Task: estimate the a collision-limit estimate on ωB97M-V//PBE0-D3(BJ) result for the gas-phase reaction IrCp(C2H4)2 → Ir(C2H4)2 + Cp (remark: not checked against measurements).
Answer: upper bound on log10(k∞/s⁻¹) at 200 °C -18.5, upper bound on log10(k∞/s⁻¹) at 300 °C -11.8 and upper bound on log10(k∞/s⁻¹) at 400 °C -7.0

Task: estimate the a collision-limit estimate on CCSD(T)//PBE0-D3(BJ) result for the gas-phase reaction AlMe2Cl(AsH3) → AlMe2Cl + AsH3 (remark: not checked against measurements; at the collision or kT/h limit).
Answer: upper bound on log10(k∞/s⁻¹) at 200 °C 13.0

Q: What does a collision-limit estimate on PBE0-D3(BJ) give for the gas-phase reaction Ga(NMe2)(OiPr)2 → Ga(NMe2)(OiPr) + OiPr (remark: not checked against measurements)?
A: The upper bound on log10(k∞/s⁻¹) at 200 °C is -19.2, the upper bound on log10(k∞/s⁻¹) at 300 °C is -12.3 and the upper bound on log10(k∞/s⁻¹) at 400 °C is -7.5.

Task: estimate the a collision-limit estimate on CCSD(T)//PBE0-D3(BJ) result for the gas-phase reaction Ge(NMe2)2(OiPr)2 → Ge(NMe2)(OiPr)2 + NMe2 (remark: not checked against measurements).
Answer: upper bound on log10(k∞/s⁻¹) at 200 °C -15.3, upper bound on log10(k∞/s⁻¹) at 300 °C -9.0 and upper bound on log10(k∞/s⁻¹) at 400 °C -4.6

Task: estimate the a collision-limit estimate on PBE0-D3(BJ) result for the gas-phase reaction In(NHMe)3 → In(NHMe)2 + NHMe (remark: not checked against measurements).
Answer: upper bound on log10(k∞/s⁻¹) at 200 °C -7.5, upper bound on log10(k∞/s⁻¹) at 300 °C -2.8 and upper bound on log10(k∞/s⁻¹) at 400 °C 0.5

Q: What does a collision-limit estimate on CCSD(T)//PBE0-D3(BJ) give for the gas-phase reaction MoBr4 → MoBr3 + Br (remark: not checked against measurements)?
A: The upper bound on log10(k∞/s⁻¹) at 200 °C is -12.6, the upper bound on log10(k∞/s⁻¹) at 300 °C is -7.4 and the upper bound on log10(k∞/s⁻¹) at 400 °C is -3.7.

Task: estimate the a collision-limit estimate on ωB97M-V//PBE0-D3(BJ) result for the gas-phase reaction PH2(SiH3) → PH2 + SiH3 (remark: not checked against measurements).
Answer: upper bound on log10(k∞/s⁻¹) at 200 °C -15.6, upper bound on log10(k∞/s⁻¹) at 300 °C -9.9 and upper bound on log10(k∞/s⁻¹) at 400 °C -5.8

Task: estimate the a collision-limit estimate on r2SCAN-D4//PBE0-D3(BJ) result for the gas-phase reaction CBr2 → CBr + Br (remark: not checked against measurements; the program warned about an electronic state).
Answer: upper bound on log10(k∞/s⁻¹) at 200 °C -13.6, upper bound on log10(k∞/s⁻¹) at 300 °C -8.4 and upper bound on log10(k∞/s⁻¹) at 400 °C -4.8